Calculated properties

1. RaBaO2 (P-3m1): LDA net moment 0.00 μB per atom
2. BaBe3O4 (P-62c), (0001) surface: r²SCAN+rVV10 surface energy 0.92 J/m²
3. Rh2BeH2 (I4/mmm): PBE volume 8.4 Å³ per atom
4. NiBN (#164): r²SCAN volume 8.7 Å³ per atom
5. LaIr3Ga2 (#191), (20-21) facet: r²SCAN surface energy 1.66 J/m²
6. Nb2Sn5 (#127): r²SCAN+rVV10 density 8.29 g/cm³, energy above competing phases 245 meV/atom, cohesive energy 4.30 eV/atom, states at Fermi level 0.68 per eV per atom
7. La2BiBr2 (#166): vdW-DF3-opt2 exfoliation energy 13.3 meV/Å²
8. Cu2As (P-62m): r²SCAN density 7.78 g/cm³, cohesive energy 3.41 eV/atom, states at Fermi level 0.477 per eV per atom
9. V2BC (#63): r²SCAN+rVV10 net moment 0.00 μB per atom
10. Li11Rh7Pt4Ga22 (#12), H interstitial: r²SCAN binding energy of one added H atom -0.68 eV, volume that one added H atom takes up 6.1 Å³, change of the cell's net moment with one H atom added 0.00 μB
11. CsWO3(OH) (#4): r²SCAN energy of formation -2.04 eV per atom
12. AcRhSi (#198): r²SCAN net moment 0.00 μB per atom
13. BaLa2O4 (#227): PBE net moment 0.00 μB per atom
14. A15 Mo3Al (Pm-3n): PBE net moment 0.00 μB per atom
15. Ca2MgO2Br2 (#139): r²SCAN+rVV10 net moment 0.00 μB per atom
16. Cu2Ge5Se12 (#82): r²SCAN computed band gap 0.00 eV